First-principles data

Task: estimate the rev-vdW-DF2 result for the dissociation of adsorbed cyclo[C(CH2CH3)(SiI3)CHCHCHCH] into adsorbed EtCp and SiI3 on the Ru/Si-terminated (110) surface of CsCl-type RuSi (remark: this method missed its lab check; a lower path, on which other bonds change too, may exist; only an estimate, as no saddle converged).
Answer: reaction barrier measured from the adsorbed reactant 0.58 eV and transition-state energy referenced to the vapour-phase reactant -0.84 eV

Task: estimate the rev-vdW-DF2 result for the loss of one O atom from adsorbed MoOI to the Mo(321) surface, leaving MoI* and O* (remark: this method missed its lab check).
Answer: reaction barrier measured from the adsorbed reactant 0.65 eV

Task: estimate the RPBE//rev-vdW-DF2 result for *SiH3F → *SiH3 + *F on TaSi2(10-12) (Si-terminated).
Answer: reaction barrier measured from the adsorbed reactant 0.53 eV and transition-state energy referenced to the vapour-phase reactant 0.20 eV

Task: estimate the optB88-vdW//rev-vdW-DF2 result for the reaction Rh(acac)3* → Rh(CH3C(O)CHC(CH2)O)(acac)2* + H* on Rh(111) precovered with 23.5 B per nm² (1.57 nm² cell, acac: acetylacetonate) (remark: the same calculation in rev-vdW-DF2 missed its lab check on clean surfaces' barriers; the surface itself rearranges; the layer has a lower arrangement that the search missed; the search may have missed a lower arrangement of the layer).
Answer: reaction barrier measured from the adsorbed reactant 0.91 eV